* CuBeSe2 [I-42d]: MS2 D(E) averaged from about 0.2 eV below to about 0.2 eV above EF 0.685 states/eV per atom
* V4N [Pm-3m]: DFT-HSE06 D(E) averaged from about 0.2 eV below to about 0.2 eV above EF 0.729 states/eV per atom, C11 110.6 GPa, C12 340.1 GPa, C44 -267.6 GPa
* Mg3Pd2Zn [Cmmm]: WC D(E) averaged from about 0.2 eV below to about 0.2 eV above EF 0.320 states/eV per atom
* 3R-Nb2CS2, uniaxially strained by +1.6% along [11-20], zero transverse strain: r²SCAN+D3(BJ) D(E) averaged from about 0.2 eV below to about 0.2 eV above EF 0.315 states/eV per atom, E(ε) − E(0) 3.361 meV atom⁻¹, uniaxial stress (tension positive) 4.339 GPa
* HfTi4N5 [I4/mmm], uniaxially strained by +2.25% along [110], zero transverse strain: BEEF-vdW D(E) averaged from about 0.2 eV below to about 0.2 eV above EF 0.452 states/eV per atom
* NiRhPdGa [F-43m]: WC D(E) averaged from about 0.2 eV below to about 0.2 eV above EF 1.145 states/eV per atom, mean Fermi speed 1.722 10⁵ m/s, spin polarisation near the Fermi level -58.80 %, largest on-site spin moment 0.525 μB
* Sc2HfN3 [P-3m1]: DFT-HSE06 D(E) averaged from about 0.2 eV below to about 0.2 eV above EF 0.144 states/eV per atom
* Sc3RuCoGa4 [P-6], -1.6% isotropic strain within the (0001) plane: DFT-PBEsol D(E) averaged from about 0.2 eV below to about 0.2 eV above EF 0.594 states/eV per atom, E(ε) − E(0) 4.958 meV atom⁻¹, average in-plane stress (tensile positive) -2.923 GPa